{"formula": "monoclinic Sc2GeSiO7", "sg": "Cm, #8", "xc": "DFT (PBE)", "total (electronic + ionic) dielectric constant": 12}